Computed values

crystal  system  method  remark  result
subsurface interstitial H under the stepped Ir(211) surface  the most weakly bound atom of an adsorbed layer of 15.1 H atoms/nm² (11 per cell), with the others left on the surface, most stable site 2.15 to 4.3 Å deep  rev-vdW-DF2  -  H vib. freq. (fixed host, min. of 3 modes) 477 cm^-1; vibrational wavenumber of H in the frozen host (intermediate mode of three) 527 cm^-1; highest of the three vibrational frequencies of H (host atoms fixed) 605 cm^-1
the transition state for diffusion of H into the Ru(10-10) surface  the most weakly bound atom of an adsorbed layer of 14.4 H atoms/nm² (10 per cell), with the others left on the surface, between its most stable site on the surface and that up to 2.15 Å deep  rev-vdW-DF2  the saddle leads to a state with another adatom moved  wavenumber ν̃ of the lower of two localised H modes across the path in a static lattice 1726 cm^-1; higher of the two H vibrational frequencies perpendicular to the path (host atoms fixed) 1788 cm^-1
transition state for diffusion of H into the Ni-terminated δ-Ni2Si(100) surface  axes b < a < c, the most weakly bound atom of an adsorbed layer of 9.6 H atoms/nm² (5 per cell), with the others left on the surface, between its most stable site up to 2.15 Å deep and that 2.15 to 4.3 Å deep  rev-vdW-DF2  -  wavenumber ν̃ of the lower of two localised H modes across the path in a static lattice 1136 cm^-1; higher of the two H vibrational frequencies perpendicular to the path (host atoms fixed) 1852 cm^-1